Simulation summary

Compound, Space group, Theory, Bulk modulus B [GPa]
monoclinic Ge4La3Rh2, #12, r2SCAN, 90